First-principles data

When the (100) surface of CdZnO2 (Pna21) (11.8 Å film) is calculated with optPBE-vdW, the electron affinity is 5.20 eV.